DFT results

HSE06 (partly with r2SCAN force constants) + T-matrix and Boltzmann transport run on m-O2Zr, arsenic at the zirconium position, q = -1, w/o free-carrier scattering, directional avg. (remark: the same calculation in r2SCAN missed its lab check on dopants that give free carriers; the defect's scattering is probably a little low; the host's anharmonic force constants fit less well than usual) finished: κ_L at 300 K with 1 × 10¹⁷ defects/cm³ = 11.1 W/m-K, k_L (300 K, defect conc. 1e18 cm⁻³) = 11.1 W/m-K, phononic thermal conductivity at 300 K with 1 × 10¹⁹ defects per cubic centimetre = 11.0 W/m-K, κ_L at 300 K with 1 × 10²⁰ defects/cm³ = 10.1 W/m-K, κ_lat(300 K) at a defect concentration of 1×10²¹ cm⁻³ = 6.83 W/m-K
r2SCAN+rVV10 run on Mg-doped polar orthorhombic ZrO2 (Pca2₁) with Mg on 3.12% of cation sites and charge-compensating vacancies on 1.56% of O sites, (111) film, -1% biaxial strain, one Zr31MgO63 SQS, lowest-barrier unconstrained switching path found, 32 f.u. finished: transition-state cell volume normalized per cation site = 33.66 Å³, theoretical energy gap (at the transition state) = 4.3 eV
r2SCAN+rVV10 run on cadmium-doped Hf0.5Zr0.5O2, monoclinic P21/c polymorph, 6.25% cation-site substitution, 3.12% of O sites vacant as compensation, stress-free, Hf15Zr15Cd2O62 SQS supercell, one configuration finished: ε_r^S (static, mean) = 18.0, smallest principal component of the clamped static dielectric tensor = 15.1, intermediate principal static κ at fixed strain = 19.0, highest principal static k value at fixed strain = 20.0
DD-r2SCAN run on Si, tin substitutional neighboring an aluminum substitutional, lowest-energy structure taken separately for each charge finished: Ω_rel at q = 0 = 16.6 Å³, dE_f/dε for biaxial strain in the (001) plane, tension positive, q = 0 = -130 meV/%, dE_f/dε for uniaxial stress ∥ [110] (ε > 0 in tension, q = 0, min. over orientations) = -90 meV/%, strain derivative of the defect formation energy for uniaxial stress along [110] (tensile strain positive), charge state 0, maximum over defect orientations = -32 meV/%
transition-state theory on optB88-vdW//r2SCAN+rVV10 run on Cu(100), with half a layer of Cl in fourfold hollows (c(2×2)), reaction H2 → H* + H* (on the surface's metal atoms), 10 Pa gas pressure, 1.01 nm² cell (remark: r2SCAN+rVV10 missed its lab check on barriers; assumes that the H is carried off; with estimated vibrations) finished: log10 of the net rate per site in s⁻¹ at 150 °C, ignoring competing reactions = -17.9, log10 of the net rate per site in s⁻¹ at 250 °C, ignoring competing reactions = -13.9, log10 of the net rate per site in s⁻¹ at 350 °C, ignoring competing reactions = -11.3, log10 of the net rate per site in s⁻¹ at 450 °C, ignoring competing reactions = -9.3
HSE06 + Boltzmann transport with a constant mean free path run on Heusler InPd2Sc (Fm-3m), r2SCAN-optimized geometry (remark: the same calculation in r2SCAN missed its lab check; the lattice has imaginary phonons at 295 K in one or more functionals) finished: ordinary Hall effect (OHE) coefficient at 295 K (weak field, negative for electrons) = 0.926 ×10⁻¹⁰ m³/C
r2SCAN with spin–orbit coupling run on hexagonal AlB2 (P6/mmm) (remark: not checked against measurements) finished: combined area of the spin-up and spin-down Fermi surfaces = 33.4 Å⁻², mean Fermi velocity v_F = 15.8 ×10⁵ m/s, electronic density of states at the Fermi energy, N(E_F) = 0.117 states/(eV atom)
r2SCAN+rVV10 run on acetylacetone (enol) adsorbed on Co(0001), with a full layer of H in fcc hollows, intact molecule, surface coverage 1.19 nm^-2 finished: deformation energy of the surface = 0.00 eV, ΔE_def of the adsorbate = 0.00 eV, interaction term of the adsorption energy, with adsorbate and surface in their deformed geometries = -0.60 eV, adsorption energy contribution from nonlocal vdW correlation = -0.45 eV
r2SCAN on r2SCAN+rVV10 geometries run on clean (110)-oriented RuAl surface, C atom (bonded to 3 H and Si; one of 3 alike) of intact adsorbed SiMe3(OH), surface concentration Γ = 1.00 nm⁻² finished: initial-state Bader charge of C (no core hole) = -0.71 e, spread of initial-state C 1s binding-energy shifts over like sites (maximum minus minimum) = 0.26 eV
HSE06-D3(BJ)//r2SCAN+rVV10 run on amorphous SiO2 film surface with an areal OH density of 4.1/nm², reaction [C2H2N3]* + Mo(CO)6 → [C2H2N3]Mo(CO)5* + CO at a full inhibitor layer of 1,2,4-triazole (bound by triazole + OH* → C2H2N3* + H2O; 3.4 per nm²), 1.45 nm² supercell (remark: not checked against measurements; an unconfirmed saddle; one patch of a glass that a learned potential made; the slab has a lower form) finished: transition-state energy relative to the separated reactants = 0.84 eV, transition-state energy relative to the adsorbed state = 1.47 eV
r2SCAN on rescaled PBEsol geometries run on Pt (Fm-3m), free-standing 1.76 nm thick (100) film, 9 atomic layers, 300 K, current along [011] (remark: not checked against measurements) finished: G_ball/W (ΔE_F = -0.2 eV) = 38.9 G₀/nm, G_ball/W (ΔE_F = -0.1 eV) = 38.2 G₀/nm, G_ball/W (ΔE_F = +0.1 eV) = 32.1 G₀/nm, G_ball/W (ΔE_F = +0.2 eV) = 30.1 G₀/nm
LAK on r2SCAN geometries run on amorphous oxide with a metal composition of In:Ga:Zn = 10:1:1, O atom (bonded to 3 In at 2.03 to 2.16 Å), quenched structure 2, no defects (remark: such values missed their lab check; a learned potential made the glass) finished: ¹⁷O quadrupolar coupling constant C_Q = 4.61 MHz